{"formula": "In2ScN3", "sg": "No. 36", "xc": "optB86b-vdW", "calculated maximum gap around the Fermi energy [eV]": 0.968, "calculated energy separation between the highest filled and lowest empty states [eV]": 0.968}
{"formula": "HfSeTe", "sg": "No. 156", "case": "sheet, layer count 3", "xc": "PBE+D3(BJ)", "average nearest-neighbour interatomic distance [Å]": 2.737, "vertical distance between the top and bottom atoms [Å]": 16.16, "average layer spacing d_avg [Å]": 6.389}
{"formula": "WMoS2Se2", "sg": "Pm", "case": "sheet, 2 layers", "xc": "r²SCAN+D3(BJ)", "remark": "doubtful", "E_vac − E_CBM [eV]": 5.05}
{"formula": "ordered CdS0.5Te0.5", "sg": "No. 156", "case": "Sb_{S}, 25% Sb-doped, at a (0001) biaxial strain of +3% (ordered structure's axes)", "xc": "vdW-DF-C09", "calculated maximum gap around the Fermi energy [eV]": 0.258, "calculated energy separation between the highest filled and lowest empty states [eV]": 0.000}
{"formula": "GaSb (gallium antimonide)", "sg": "No. 119", "case": "(1 0 0) facet, t_film = 8.2 Å", "xc": "DFT (PBEsol)", "average nearest-neighbour interatomic distance [Å]": 2.807, "geometric slab thickness excluding atomic radii [Å]": 5.809, "shortest interatomic distance d_min [Å]": 2.774}
{"formula": "BaMn2As2 (barium manganese arsenide)", "sg": "No. 139", "case": "La_{Ba}, substitution level 1/5", "xc": "DFT (PBEsol)", "lattice parameter along the a axis [Å]": 3.993, "cell parameter along the c axis [Å]": 12.81, "average distance from the dopant site to its 20 nearest neighbors [Å]": 3.637, "atomic volume change ΔΩ/Ω_0 [%]": -2.900}
{"formula": "TiVSi4(0 1 0) surface", "sg": "No. 11", "case": "t_film = 3.6 Å", "xc": "DFT (r2SCAN)", "workfunction [eV]": 4.50}
{"formula": "In3Ga2P3As2", "sg": "R3m", "xc": "DFT (r2SCAN)", "remark": "doubtful: it includes the strain energy of another functional's geometry", "E_form [eV atom⁻¹]": -0.39}
{"formula": "CuCrS2 (copper chromium disulfide)", "sg": "No. 160", "case": "Cl_{S} (4-fold site), substitution level 1/14", "xc": "PET-OMat-S (machine-learned potential)", "energy of substitution [eV]": 0.22}
{"formula": "ZrNbC2", "sg": "R-3m", "case": "(11-20) surface, 4.8 Å film", "xc": "DFT (PBEsol)", "average nearest-neighbour interatomic distance [Å]": 2.183, "geometric slab thickness excluding atomic radii [Å]": 3.164, "shortest interatomic distance d_min [Å]": 2.147}
{"formula": "TiMoN2(11-20) surface", "sg": "No. 187", "case": "t_film = 4.3 Å", "xc": "PET-MAD-S 1.6 (machine-learned potential)", "surface energy σ [J m-2]": 2.42}
{"formula": "TiGeSi2O8", "sg": "No. 71", "case": "neutral V_{O} (next to 2 Si and 1 Ti), 36 atoms per supercell, pure elements as reference", "xc": "MACE-MPA-0 (machine-learned potential)", "ΔE_f [eV]": 4.82}